Simulation summary

formula  space group  case  method  remark  specific surface energy [J m⁻²]
YGaAlN3(100)  P2_1, No. 4  15.3 Å film  WC  doubtful: it includes the strain energy of another functional's geometry  1.81
La3YO6(11-20)  P3m1, No. 156  3.8 Å film  r²SCAN+rVV10  doubtful: it includes the strain energy of another functional's geometry  1.18